Calculated properties

OOH(ads) → OH(ads) + O(ads) on the Ru(0001) surface
functional: optB88-vdW//rev-vdW-DF2
remark: the same calculation in rev-vdW-DF2 missed its lab check; a bond is so stretched that an adsorbate may be little more than its pieces; the path may not begin at the reactant's pose; no saddle was found on the path
top of the proposed energy profile, referenced to the adsorbed reactant: 0.00 eV

the reaction Zn(C2H5)F* → ZnF* + C2H5* on W(110)
functional: rev-vdW-DF2
remark: this method missed its lab check; an adsorbate has partly split; no saddle, as the path falls straight to the products; further bonds break past the saddle; the top lies below the separated reactants or products
top of the proposed energy profile, referenced to the adsorbed reactant: -0.06 eV

reaction RhO(hfac)* → Rh(hfac)* + O* on Rh(211), hfac: hexafluoroacetylacetonate
functional: r2SCAN+rVV10//rev-vdW-DF2
remark: the same calculation in rev-vdW-DF2 missed its lab check; the barrier may be far too high, as the path may not begin at the reactant's lowest pose; no saddle was found on the path; the slab's lower magnetic state isn't used
top of the proposed energy profile, referenced to the adsorbed reactant: 0.73 eV

reaction Al(CH3CH(CH2)CH3)2* → Al(CH3CH(CH2)CH3)* + CH3CH(CH2)CH3* on Al-terminated Al3Ti(110)
functional: optB88-vdW//rev-vdW-DF2
remark: the same calculation in rev-vdW-DF2 missed its lab check; no saddle was found on the path
top of the proposed energy profile, referenced to the adsorbed reactant: 0.04 eV

surface step SiH3OC(CH3)(CHC(CH3)(O))* → SiH2OC(CH3)(CHC(CH3)(O))* + H* on the Ir(111) surface
functional: RPBE//rev-vdW-DF2
remark: a lower, chelated state may have been missed; the barrier may be far too high, as the path may not begin at the reactant's lowest pose; it probably has a faster way to split; no saddle was found on the path; further bonds break past the saddle; the reactant is unbound in this method, so this means little; the top lies below the separated reactants or products
top of the proposed energy profile, referenced to the adsorbed reactant: -0.24 eV

reaction Cu(dmap)2* → Cu(dmap)* + dmap* on Al-terminated θ-CuAl2(001) precovered with 1.6 dmap per nm², 1.83 nm² cell, dmap: 1-dimethylamino-2-propoxide
functional: RPBE//rev-vdW-DF2
remark: the layer rearranges into a higher form than its reference, and a lower one may exist; the surface itself rearranges; the barrier may be far too high, as the top wasn't joined to the reactant; no saddle, as the path falls straight to the products
top of the proposed energy profile, referenced to the adsorbed reactant: 1.75 eV

surface reaction Al(CH3CH(CH2)CH3)(acac)(ads) → Al(CH3CH(CH2)CH3)(ads) + acac(ads) on RhAl(110) with Al/Rh termination, acac: acetylacetonate
functional: RPBE//rev-vdW-DF2
remark: no saddle was found on the path
top of the proposed energy profile, referenced to the adsorbed reactant: 1.27 eV

elementary step *Mo((CH3)3CN)(N(CH3)2) → *Mo(N(CH3)2) + *(CH3)3CN over Mo(110)
functional: RPBE//rev-vdW-DF2
remark: no saddle was found on the path
top of the proposed energy profile, referenced to the adsorbed reactant: 0.11 eV